{"compound": "monoclinic HfO₂", "system": "substitutional Ru impurity at the Hf site (Ru(Hf)), charge +1, spin 3/2, about C1 symmetry, nucleus: O with 1 Ru at 1.87 Å and 2 Hf at 2.13 to 2.20 Å, 1.87 Å from the atom with the most spin", "method": "DD-PBE0 on HSE06 geometries", "isotropic ¹⁷O hyperfine coupling a [MHz]": -5.64, "axial ¹⁷O hyperfine coupling b (A∥ = a + 2b) [MHz]": 6.75, "quadrupole coupling eQVzz/h of ¹⁷O [MHz]": -4.76, "net spin on the atom (in its Voronoi cell) [electrons]": 0.213}
{"compound": "α-quartz SiO₂", "system": "C–C complex (C(O)–C(O)), charge -1, spin 1/2, about C1 symmetry, nucleus: O with 2 Si at 1.60 to 1.64 Å, 2.86 Å from the atom with the most spin", "method": "r2SCAN on HSE06 geometries", "remark": "in a test radical the isotropic part was over 25% off the all-electron value", "isotropic ¹⁷O hyperfine coupling a [MHz]": -12.2, "axial ¹⁷O hyperfine coupling b (A∥ = a + 2b) [MHz]": -1.96}
{"compound": "α-Al₂O₃", "space_group": "R3̄c, No. 167", "system": "substitutional Zn impurity at the Al site (Zn(Al)), charge +1, spin 1, about C3 symmetry, nucleus: O with 3 Al at 1.85 to 1.96 Å and 1 Zn at 1.93 Å, 2.71 Å from the atom with the most spin, mean of 3 alike", "method": "PBEsol on HSE06 geometries", "isotropic ¹⁷O hyperfine coupling a [MHz]": -6.65, "axial ¹⁷O hyperfine coupling b (A∥ = a + 2b) [MHz]": -12.5, "quadrupole coupling eQVzz/h of ¹⁷O [MHz]": -4.01, "net spin on the atom (in its Voronoi cell) [electrons]": 0.151}
{"compound": "β-Ga2O3", "space_group": "C2/m", "system": "Na on Ga's site, charge -1, spin 1/2, on the Ga site with 6 O at a mean 2.00 Å, about C1 symmetry, nucleus: O with 2 Ga at 1.90 to 2.05 Å and 1 Na at 2.28 Å, with the most spin", "method": "r2SCAN on HSE06 geometries", "remark": "in a test radical the isotropic part was over 25% off the all-electron value", "isotropic ¹⁷O hyperfine coupling a [MHz]": -96.7, "axial ¹⁷O hyperfine coupling b (A∥ = a + 2b) [MHz]": -116}